{"compound": "hexagonal TaB₂(10-12)/orthorhombic YGe₃(010)", "method": "r²SCAN+rVV10", "work of separation [J m⁻²]": 3.61, "shortest interatomic distance across the interface [Å]": 2.22, "Φ(TaB₂) − Φ(YGe₃) [eV]": -0.930}
{"compound": "P21/c Pt5Se4(001) on Pm-3n Nb3Au(110)", "method": "r²SCAN+rVV10", "work of separation [J m⁻²]": 3.39, "shortest interatomic distance across the interface [Å]": 2.52, "Φ(Pt₅Se₄) − Φ(Nb₃Au) [eV]": 1.02}
{"compound": "tetragonal ZnSb₂O₆(100) with a cubic Ta(100) overlayer", "method": "r²SCAN+rVV10 with HSE06 band edges", "remark": "this method failed a lab check: a barrier's change between two metals on one substrate", "n-type Schottky barrier [eV]": -0.329, "p-type Schottky barrier [eV]": 3.14}
{"compound": "monoclinic LaNbO₄(110)/trigonal CaMg₂As₂(10-11)", "method": "r²SCAN+rVV10", "work of separation [J m⁻²]": 0.871, "shortest interatomic distance across the interface [Å]": 1.94, "interfacial dipole energy [eV]": -0.989}
{"compound": "hexagonal MoSe₂(0001)/cubic Ge(100)", "method": "r²SCAN+rVV10", "shortest interatomic distance across the interface [Å]": 2.76, "interfacial dipole energy [eV]": 0.0653}
{"compound": "rhombohedral MnTiO₃(01-12)/hexagonal WSe₂(0001)", "method": "r²SCAN+rVV10", "work of separation [J m⁻²]": 0.465, "shortest interatomic distance across the interface [Å]": 2.98, "interfacial dipole energy [eV]": 0.206}
{"compound": "C dissolved in Cu at 900 K", "method": "DFT-r2SCAN", "free energy change per solute atom on segregation from the bulk to grain boundaries [eV]": -0.693, "segregation energy at the most favourable site [eV]": -0.960, "volume misfit of the solute atom [Å3]": 9.58}
{"compound": "Mo4FeB3", "space_group": "I4/mcm", "system": "(310) surface", "method": "DFT-r2SCAN", "vacuum work function [eV]": 4.4}
{"compound": "Fm-3m MgS(100) on F-43m CdS(100)", "method": "r²SCAN+rVV10 with HSE06 band edges", "valence band step from CdS to MgS [eV]": -0.403, "conduction band step from CdS to MgS [eV]": 1.32}
{"compound": "LaVN3", "space_group": "P1", "method": "DFT-r2SCAN", "modulus of elasticity in shear [GPa]": 69, "Young's modulus [GPa]": 177}
{"compound": "cubic ScSe(100)/cubic GaP(100)", "method": "r²SCAN+rVV10", "remark": "this method failed a lab check: work of separation", "work of separation [J m⁻²]": 1.25}
{"compound": "P6/mmm YGa2(11-20) on P63mc CdSe(10-10)", "method": "r²SCAN+rVV10", "remark": "this method failed a lab check: work of separation", "work of separation [J m⁻²]": 1.13}
{"compound": "F-43m AlP(110) on Pnma SrIn2O4(001)", "method": "r²SCAN+rVV10", "work of separation [J m⁻²]": 1.13, "shortest interatomic distance across the interface [Å]": 1.70, "interfacial dipole energy [eV]": 1.32}
{"compound": "hexagonal NaO(10-10) with a cubic TbAs(100) overlayer", "method": "r²SCAN+rVV10 with HSE06 band edges", "remark": "this method failed a lab check: a barrier's change between two metals on one substrate; 4f levels left out", "n-type Schottky barrier [eV]": 0.937, "p-type Schottky barrier [eV]": 3.04}
{"compound": "monolayer MoSi2N4 on Bi(01-12)", "method": "r²SCAN+rVV10", "work per unit area to rigidly separate the interface [J m⁻²]": 0.294, "interfacial spacing [Å]": 3.70, "work function Φ of the contact [eV]": 4.18, "vacuum level shift on adding the 2D layer [eV]": -0.290}
{"compound": "InₓGa₁₋ₓAs (x = 0.0625)/AlAs heterojunction grown on GaAs(001)", "method": "HSE06 + spin-orbit coupling", "conduction band step from In₀.₀₆₂₅Ga₀.₉₃₇₅As to AlAs [eV]": 0.169, "valence band step from AlAs to In₀.₀₆₂₅Ga₀.₉₃₇₅As [eV]": 0.611, "theoretical band gap of In₀.₀₆₂₅Ga₀.₉₃₇₅As [eV]": 1.19, "theoretical band gap of AlAs [eV]": 1.97}
{"compound": "ZnS₁₋ₓTeₓ (x = 0.875)/Hg₀.₄₃₇₅Cd₀.₄₃₇₅Mg₀.₁₂₅S₀.₆₈₇₅Se₀.₃₁₂₅ heterojunction grown on InP(001)", "method": "HSE06 + spin-orbit coupling", "conduction band step from ZnS₀.₁₂₅Te₀.₈₇₅ to Hg₀.₄₃₇₅Cd₀.₄₃₇₅Mg₀.₁₂₅S₀.₆₈₇₅Se₀.₃₁₂₅ [eV]": -1.67, "valence band step from Hg₀.₄₃₇₅Cd₀.₄₃₇₅Mg₀.₁₂₅S₀.₆₈₇₅Se₀.₃₁₂₅ to ZnS₀.₁₂₅Te₀.₈₇₅ [eV]": 0.943, "theoretical band gap of ZnS₀.₁₂₅Te₀.₈₇₅ [eV]": 1.95, "theoretical band gap of Hg₀.₄₃₇₅Cd₀.₄₃₇₅Mg₀.₁₂₅S₀.₆₈₇₅Se₀.₃₁₂₅ [eV]": 1.23}
{"compound": "cubic ScN(100)/hexagonal AlN(10-10) stack", "method": "r²SCAN+rVV10 with HSE06 band edges", "valence band step from AlN to ScN [eV]": 1.85, "conduction band step from AlN to ScN [eV]": -2.87}
{"compound": "PtSSe on PdSe2", "method": "r²SCAN+rVV10 with HSE06 band edges", "remark": "this method failed a lab check: barrier for holes", "valence band step from PtSSe to PdSe₂ [eV]": 0.0348}
{"compound": "cubic ZrB₁₂(100)/cubic ZrN(100)", "method": "r²SCAN+rVV10", "work of separation [J m⁻²]": 2.70, "shortest interatomic distance across the interface [Å]": 1.48, "Φ(ZrB₁₂) − Φ(ZrN) [eV]": 3.02}
{"compound": "1L-LaOI/1L-GeI₂", "method": "r²SCAN+rVV10 with HSE06 band edges", "remark": "this method failed a lab check: barrier for holes", "valence band step from LaOI to GeI₂ [eV]": 0.735}
{"compound": "hexagonal BaAgSb(10-10)/cubic CaO(100)", "method": "r²SCAN+rVV10", "work of separation [J m⁻²]": 0.509, "shortest interatomic distance across the interface [Å]": 2.29, "interfacial dipole energy [eV]": 0.804}
{"compound": "hexagonal LaTiGe₃(10-10) surface", "space_group": "#194", "method": "DFT-r2SCAN", "vacuum work function [eV]": 4.1}
{"compound": "cubic TiMo", "space_group": "#221", "method": "DFT-r2SCAN", "total magnetic moment per atom [μB per atom]": 0.0}
{"compound": "ZnSe(001) contacted by Gd₃Si₅", "method": "DFT-r2SCAN", "interfacial energy per unit area (γ_int) [J m⁻²]": -0.837}
{"compound": "monoclinic Nb₂O₅(100)/rhombohedral CaPtF₆(01-12) stack", "method": "r²SCAN+rVV10 with HSE06 band edges", "valence band step from CaPtF₆ to Nb₂O₅ [eV]": 0.603, "conduction band step from CaPtF₆ to Nb₂O₅ [eV]": 0.0636}
{"compound": "orthorhombic GdAlO₃(001)/monoclinic Cu₂SnS₃(010) stack", "method": "r²SCAN+rVV10 with HSE06 band edges", "remark": "4f levels left out", "valence band step from Cu₂SnS₃ to GdAlO₃ [eV]": -3.26, "conduction band step from Cu₂SnS₃ to GdAlO₃ [eV]": 2.97}
{"compound": "Pt(001)/Nb₂O₅(111)", "method": "r²SCAN+rVV10", "interfacial separation [Å]": 1.80}
{"compound": "P-6m2 WC(10-10) on P4mm BaTiO3(100)", "method": "r²SCAN+rVV10", "shortest interatomic distance across the interface [Å]": 2.07, "interfacial dipole energy [eV]": 0.185}
{"compound": "I41/a NbO2(100) on I-42d CdSnAs2(101)", "method": "r²SCAN+rVV10", "work of separation [J m⁻²]": 0.570, "shortest interatomic distance across the interface [Å]": 2.27, "interfacial dipole energy [eV]": -0.435}
{"compound": "amorphous Si0.7Tb0.3O1.13N0.48 on GaN", "method": "r²SCAN with hybrid band edges", "remark": "a learned potential made the glass; 4f levels left out", "valence band offset (VBO, barrier for holes) [eV]": 0.333}
{"compound": "orthorhombic ZnAlAsSe", "space_group": "#31", "method": "DFT-r2SCAN", "ΔEf [eV per atom]": -0.7}